formula & symmetry & case & functional & remark & result \\
\hline
CH₃C(C)(CH₃)NH₂* dissociation into CH₃C(CH₃)NH₂* and C* on Rh(111) & - & - & harmonic transition-state theory on RPBE//rev-vdW-DF2 & the barrier may be too low, as DFT didn't follow the whole path & log10 of the forward rate constant in s⁻¹ (200 °C) 5.3; log10 of the forward rate constant in s⁻¹ (300 °C) 6.9; log10 of the forward rate constant in s⁻¹ (400 °C) 8.0; log10 of the backward rate constant in s⁻¹ (300 °C, per site at unit coverages) 10.5 \\
amorphous SiO2 with 4.1 OH per nm² & - & reaction O-H* + SiH3(NiPr2) → O-SiH2(NiPr2)* + H2 (first ligand exchange), 1.45 nm² cell & RPBE//r2SCAN+rVV10 & r2SCAN+rVV10 missed its lab check on barriers; includes a rearrangement after desorption; one patch of a glass that a learned potential made & overall barrier (largest rise from any state to a later one, desorption included) 1.71 eV \\
amorphous InGaZnO4 with 6.9 OH per nm² & - & reaction O-AlMe2* + H2O → O-AlMe(OH)* + CH4 (co-reactant's ligand exchange; following O-H* + AlMe3 → O-AlMe2* + CH4; the grafted Al is bonded to one O and one OH of the surface), 1.16 nm² cell & RPBE//r2SCAN+rVV10 & not checked against measurements; one patch of a glass that a learned potential made; other bonds change too & reaction energy (from the separated reactants to the separated products) -0.28 eV; reaction energy (from the separated reactants to the adsorbed products, before desorption) -0.19 eV; desorption energy of the gaseous product -0.09 eV \\
aqueous Si–H oxidation of Si(OH)₃-H with HO₂⁻ as the oxidizing agent & - & 3 further explicit waters, etchant at 1 mol/L, multistep oxidation & r2SCAN-D4/SMD//B3LYP-D4 & this method missed its lab check & Gibbs energy of the reactant complex relative to the separated reactants (25 °C) -17.7 kJ/mol; Gibbs energy of the first transition state relative to the separated reactants (Si-O forms, 25 °C) 11.7 kJ/mol; Gibbs energy of the intermediate relative to the separated reactants (adduct, 25 °C) 0.3 kJ/mol; Gibbs energy of the second transition state relative to the separated reactants (H-O forms, Si-H breaks, O-O breaks and H transfer, 25 °C) 5.5 kJ/mol; Gibbs energy of the product complex relative to the separated reactants (25 °C) -454.3 kJ/mol \\
antimony-doped In₂O₃ (Ia-3) containing 9.5×10²⁰ cm⁻³ of substitutional Sb_In (3.12% of that sublattice) & - & periodic array of neutral dopants, site beside 6 O, at the undoped r2SCAN lattice, site symmetry -3, no spin-orbit coupling & HSE06 on r2SCAN geometries & not checked against measurements; another form is close in energy, and other methods may prefer it; its carriers just fill a band of the ordered array, and might be free in a random alloy & shift of the valence band edge on doping (aligned at the host's cores) -0.065 eV; spectral weight kept by the valence band edge 94 %; share of the valence band edge on Sb 0.1 %; shift of the conduction band edge on doping (aligned at the host's cores) -0.413 eV; spectral weight kept by the conduction band edge 93 %; share of the conduction band edge on Sb 6.0 % \\
4H-SiC & #186 & Si-on-C antisite defect, in its lowest form at each charge & r2SCAN & not checked against measurements & lowest principal value of the elastic dipole (positive if it expands the crystal) (charge 0) 22.2 eV; middle principal value of the elastic dipole (positive if it expands the crystal) (charge 0) 22.2 eV; highest principal value of the elastic dipole (positive if it expands the crystal) (charge 0) 22.5 eV \\
gaseous BCl3(NMe3) & - & name: trichloro(trimethylamine)boron & binary-encounter-Bethe (BEB) theory on Hartree-Fock orbitals with an ωB97M-V threshold & not checked against measurements & total electron-impact ionization cross section at 12 eV 0.400 Å²; total electron-impact ionization cross section at 15 eV 2.34 Å²; total electron-impact ionization cross section at 20 eV 6.87 Å²; total electron-impact ionization cross section at 30 eV 13.7 Å²; total electron-impact ionization cross section at 50 eV 19.6 Å²; total electron-impact ionization cross section at 70 eV 20.9 Å² \\
single Mo adatom on the Ru(0001) surface alloy with 25 at.% Bi in the outermost layer & - & - & transition-state theory on r2SCAN+rVV10 & not checked against measurements; the adatom is metastable, as it's lower once it enters or rearranges the surface; the program warned about an electronic state; the slab's magnetism may be an artefact; the clean slab's structure differs between functionals; the added element's arrangement is assumed; the prefactor is assumed, and may be tenfold off & rate per path of exchange with a surface atom (25 °C) 0.024 s⁻¹; rate per path of exchange with a surface atom (100 °C) 23 s⁻¹; rate per path of exchange with a surface atom (250 °C) 66000 s⁻¹; rate per path of exchange with a surface atom (400 °C) 5.8e+06 s⁻¹ \\
bare Cu(111) & - & ordered monolayer of the alkyne C10H18 (R-C≡CH → RCC* + ½ H2, R = octyl), 3.64 molecules per nm², 1 per cell & BEEF-vdW on rev-vdW-DF2 geometries & not checked against measurements & reaction energy per molecule (from the uncoated surface and the gas, negative if favourable) -0.75 eV; work function of the uncoated surface 4.99 eV \\
gas-phase dissociation SnH2Me2 → SnH2Me + CH3 & - & - & B2GP-PLYP-D3(BJ)//ωB97X-D3(BJ) & not checked against measurements & bond dissociation energy at 0 K 2.90 eV \\
reaction Co(iPr-amd)* + O* → Co(CH3CH(CH2)NC(CH3)NCH(CH3)CH3)* + OH* on Co(0001) & - & iPr-amd: N,N'-diisopropylacetamidinate & r2SCAN+rVV10//rev-vdW-DF2 & this method puts whole depositions too far uphill; its magnetic state may differ from rev-vdW-DF2's & reaction energy (each species adsorbed separately) -0.09 eV \\
Langmuir–Hinshelwood reaction between MoO(OH)N* and H* giving MoON* and H₂O* on Mo/N-terminated beta-Mo₂N(001) & - & - & harmonic transition-state theory on rev-vdW-DF2 & this method missed its lab check on barriers; the saddle is only one stage's, and another may be higher; DFT didn't follow the whole path & log10 of the forward rate constant in s⁻¹ (200 °C, per site at unit coverages) -7.7; log10 of the forward rate constant in s⁻¹ (300 °C, per site at unit coverages) -3.9; log10 of the forward rate constant in s⁻¹ (400 °C, per site at unit coverages) -1.3; log10 of the backward rate constant in s⁻¹ (300 °C, per site at unit coverages) 9.1 \\
slab model of the orthorhombic Pca21 HfO₂ (001) surface (free-standing, 6 cation layers) & - & polar axis c, 1×2 cell, with 2 × (OH⁻ added on the positive face and H⁺ added on the negative face), doped with 1 Ta for Hf and 1 N for O per 52 Å² cell, dopants in the outermost cation layer at the polarization's negative face & r2SCAN+rVV10 & this method missed its lab check; includes a lasting rearrangement of the host & segregation energy from the film's middle (negative if favorable) -1.125 eV per Ta \\
a-HfO₂ slab with 6.7 surface OH per nm² & - & tetrakis(dimethylamido)hafnium adsorbed on a full inhibitor layer of 3-hexyne (bound by hexyne + H* → C6H11*; 2.5 per nm²), less one molecule per cell,, 1.19 nm² cell & transition-state theory on r2SCAN+rVV10 & not checked against measurements; one patch of a glass that a learned potential made; with estimated vibrations & Arrhenius activation energy of molecular desorption (250 °C) 0.91 eV; log10 of the prefactor of molecular desorption in s⁻¹ (250 °C) 19.1; log10 of the rate constant of molecular desorption in s⁻¹ (150 °C) 8.2; log10 of the rate constant of molecular desorption in s⁻¹ (250 °C) 10.3; log10 of the rate constant of molecular desorption in s⁻¹ (350 °C) 11.7 \\
Co + Br system (two neutral atoms in free space) & - & lowest electronic state found, relative to the separate atoms & scalar-relativistic MP2 & not checked against measurements & interaction energy (0.4 Å apart) 2916.4 eV; interaction energy (0.45 Å apart) 2064.3 eV; interaction energy (0.5 Å apart) 1511.0 eV; interaction energy (0.6 Å apart) 843.5 eV; interaction energy (0.7 Å apart) 490.4 eV; interaction energy (0.8 Å apart) 288.8 eV \\
a-InGaZnO (In:Ga:Zn = 3:1:2) & - & Zn atom (bonded to 4 O; 3.41 Å from the defect) at an O vacancy (charge +2; the missing O was bonded to 2 In and 1 Ga; nearest metals In at 2.2 Å, In at 2.5 Å, Ga at 3.0 Å, Ga at 3.1 Å and In at 3.3 Å) & r2SCAN & not checked against measurements; a learned potential made the glass; includes a lasting rearrangement of the glass; without the cell's charged background, about 0.2 eV higher per unit of positive charge; with the core hole its sign may differ & initial-state Zn 1s binding-energy shift (relative to its element's mean in the defect-free film) -0.34 eV; initial-state Zn 1s binding-energy shift (relative to the same atom without the defect) -0.35 eV \\
a-InGaZnO (In:Ga:Zn = 1:3:2) & - & O atom (bonded to 1 In, 1 Ga and 1 Zn; 3.94 Å from the defect) at interstitial H (charge -1; as a hydroxyl; nearest metals Zn at 2.2 Å, Ga at 2.5 Å, Ga at 2.7 Å, In at 2.8 Å and Ga at 3.0 Å) & HSE06 on r2SCAN geometries & such values missed their lab check; a learned potential made the glass; it may ionize in a larger cell; metals trap two of the electrons, and in HSE06 such forms are almost never as stable as charge +1; includes a lasting rearrangement of the glass & quadrupole coupling C_Q of ¹⁷O 3.95 MHz \\
gaseous HfCp2(OH)2 & - & name: bis(cyclopentadienyl)dihydroxohafnium & B2GP-PLYP-D3(BJ)//ωB97X-D3(BJ) & not checked against measurements; more diffuse functions might bind the anion more; the ion is at best metastable & adiabatic electron affinity -0.51 eV; anion vertical detachment energy 0.17 eV \\
4-layer stack of BN in Ab Bc Ab Bc stacking & - & sites lettered from the bottom, anions in capitals, in an applied vertical field D/ε0, positive upward, atoms held fixed & HSE06 on r2SCAN+rVV10 geometries & not checked against measurements & out-of-plane electronic polarizability per area over ε0 (slope of the potential step against the field) 8.06 Å \\
monoclinic (P21/c) ZrO2 with Al on 6.25% of the cation sites and compensating vacancies on 1.56% of the O sites & - & clamped to the polar phase's (001) plane at -1% biaxial strain, in its own lowest orientation, one quasi-random Zr30Al2O63 cell & PBEsol & not checked against measurements & shortest edge of the pseudocubic cell 4.983 Å; middle edge of the pseudocubic cell 5.188 Å; longest edge of the pseudocubic cell 5.323 Å \\
an isolated pair of neutral Be and Ne atoms & - & lowest electronic state found, relative to the separate atoms & scalar-relativistic LDA & not checked against measurements & interaction energy (1.2 Å apart) 3.299 eV; interaction energy (1.3 Å apart) 2.246 eV; interaction energy (1.4 Å apart) 1.628 eV; interaction energy (1.5 Å apart) 1.240 eV; interaction energy (1.6 Å apart) 0.972 eV; interaction energy (1.8 Å apart) 0.606 eV \\
gaseous Rh(O2CH)2⁻ & - & anion of: bis(formato)rhodium & ωB97M-V//ωB97X-D3(BJ) & - & ground-state spin multiplicity 1 \\
AlH(CH₃)₂ + SiH₂Cl₂ → AlH₂(CH₃) + SiHCl₂CH₃ TS (ligand exchange, gas phase) & - & singlet path & ωB97X-D3(BJ) & - & Si-C distance (forming bond) 2.20 Å; Si-C Mayer bond order (forming bond) 0.59 \\
RhSi & Pnma & (011) surface, outer planes as cut: Si2/Si2/Rh2/Rh2 at depths of 0.0/1.1/1.8/2.1 Å, axes: 5.6 × 3.1 × 6.4 Å & RPBE//rev-vdW-DF2 & not checked against measurements & work function 4.37 eV \\